DFT results

formula; space group; method; electron density of states mass [m_e]; effective density of conduction states at 300 K [per cm³]; distance to the next conduction band of its spin [eV]; distance to the conduction bottom of the other spin [eV]; hole mass [m_e]; hole density of states mass [m_e]
CaFe2Ti2(PO4)6; No. 146; r2SCAN+U; 9.6; 7.5e+20; 0.00; 1.75; 8.7; 9.1